formula	symmetry	case	functional	atomic RMSD from ideal lattice sites [Å]	ε_max, largest principal strain against the volume-matched perfect crystal, in any cell, ±2 pp [%]
NiAl (nickel monoaluminide)	No. 221	random substitution of nickel by rhenium, 2.8 per 100 lattice sites, or 6% of the Ni sites	PBEsol	0.04	0.3
W (tungsten)	No. 229	random substitution of tungsten by silver, 12.0 per 100 lattice sites	PBEsol	0.06	0.2